First-principles data

Hf2RuGe2 in P4/mbm, tetragonal was studied in PBEsol, where its formation energy equals -0.73 eV per atom.
Within PBEsol, K2NaNbO4 in I-4, tetragonal (remark: doubtful) is found to have a direction-averaged hole mass m_h (harmonic mean) of 4.250 mₑ.
Within PBEsol, a slab cut parallel to the (11-20) plane of YPd2Sb (roughly 11 angstroms thick, using the ordered phase's crystallographic axes, outermost palladium atoms replaced by silver) is found to have a density of states N(E) averaged over approximately E_F ± 0.2 eV of 0.502 states/eV per atom.
Within r²SCAN, the Pd(Te)^{×} defect (site 1 of 2) in SrPdTe in P-6m2, hexagonal (relative to the pure elements, supercell of 36 atoms) is found to have a defect formation enthalpy ΔH_f of 2.72 eV.
C substituting for O in NiO in Fm-3m (1 in 16) was studied in PBEsol (remark: not the ground state; doubtful: the moment doesn't fit the electron count, so bands are partly filled on this k-mesh), where its density of states N(E) averaged over approximately E_F ± 0.4 eV equals 0.626 states/eV per atom, its spin polarisation in the vicinity of the Fermi level equals -4.51 %, its net spin magnetic moment per cell equals 6.944 Bohr magnetons and its largest on-site spin moment equals 1.278 Bohr magnetons.
Within HSE06, MnCoFe6Pd2Ni2 in Pm (remark: doubtful: it includes the strain energy of another functional's geometry) is found to have a formation energy of -0.02 eV per atom.
The Ni(Cu) defect in CoCuSn4 in P4/mmm, tetragonal (1-in-4 replacement) was studied in PBEsol, where its substitution energy E_sub equals -0.71 eV.
Within PBEsol+DMFT, the Pb(Bi) defect in NiBi2 in Pa-3, cubic (1-in-16 replacement) is found to have a maximum dynamically screened moment of a d shell in the paramagnetic state of 0.048 Bohr magnetons and a largest instantaneous d-shell magnetic moment of 0.963 Bohr magnetons.
Within r²SCAN, the In(Mg) defect in chalcopyrite MgSnSb2 (1-in-10 replacement) is found to have an a of 6.571 Å, a lattice parameter c of 13.00 Å, an average distance from the dopant site to its 4 nearest neighbors of 2.862 Å and a relative change in mean atomic volume of 0.927 %.
Within SevenNet-l3i5 (machine-learned potential), Zr4CoRu3Si4 in P-1 (remark: doubtful: it relaxed to a cell whose proportions differ from the given one's by over 8%) is found to have a shear sound speed (polycrystalline) of 2.795 km/s and a θ_D from elastic constants of 371.2 K.
Within HSE06, the Sc4NiCu3 (110) surface in P4/mmm, tetragonal (slab thickness = 9.0 Å) is found to have a theoretical energy band gap of 0.00 eV.
Within rVV10, the As(Te) defect (site 2 of 4) in Hf4ZrSe6Te4 in P3m1, trigonal (1-in-12 replacement) is found to have a substitution energy E_sub of 0.91 eV.
Within r²SCAN, the (001) surface of ScIrGa in Pnma (7.5 Å film) is found to have a work function Φ of 3.51 eV.
Within HSE06, MoRu5 in Amm2, orthorhombic is found to have a density of states N(E) averaged over approximately E_F ± 0.4 eV of 0.662 states/eV per atom.
The Ag(Mg)^{×} defect (next to 6 Ag and 2 Mg) in Mg4Ag3 in R-3, rhombohedral (silver-rich, 28 atoms/cell) was studied in OFR2 (remark: doubtful: it includes the strain energy of another functional's geometry), where its defect formation enthalpy ΔH_f equals -0.16 eV.
Sb substituting for Hg in Ag2HgSiS4 in Pmn21 (1 in 4) was studied in PBEsol, where its substitution energy E_sub equals 1.09 eV.